Calculated properties

Task: estimate the PBEsol result for B2 NiAl.
Answer: density of states N(E) averaged over approximately EF ± 0.2 eV 0.427 states/eV per atom and mean Fermi speed 7.218 10⁵ m/s

Task: estimate the PET-OMat-S (machine-learned potential) result for a neutral N monovacancy (V_N) (site 1 of 6) in YScN2 [P3m1, No. 156] (36-atom cell, from the pure elements).
Answer: defect formation energy 3.1 eV

Task: estimate the PBE result for CdPbO2(010) surface [P21/m, No. 11] (6.0 Å film).
Answer: electron affinity 2.9 eV

Task: estimate the PBE result for a neutral Al monovacancy (V_Al) in GaAlN2 [P3m1, No. 156] (36-atom cell).
Answer: total spin moment per cell 3 Bohr magnetons and largest atomic spin magnetic moment 0.480 Bohr magnetons